Formula	System	Functional	Remark	Core-level Zn 2p binding-energy shift (relative to its element's mean in the defect-free film) [eV]
reduced-density amorphous InGaZnO<sub>4</sub> (ρ = 5.53 g cm⁻³)	Zn atom (with a share of the trapped electrons; neighbours O at 1.97, 2.06 and 2.09 Å; nearest metal In at 2.58 Å; 2.43 Å from the defect) at interstitial H (charge -1; as a hydroxyl; nearest metals Zn at 2.4 Å, Zn at 2.5 Å, Zn at 2.7 Å, In at 3.2 Å and Ga at 3.3 Å)	r2SCAN ΔSCF	not checked against measurements; a learned potential made the glass; it may ionize in a larger cell; metals trap two of the electrons, and in HSE06 such forms are almost never as stable as charge +1; includes a lasting rearrangement of the glass; without the cell's charged background, about 0.2 eV higher per unit of positive charge	-0.15